Calculated properties

TiSi (Cmmm, orthorhombic) (+1% biaxial strain in the (010) plane) was studied in PBE, where its mean atomic volume equals 15 Å³/atom.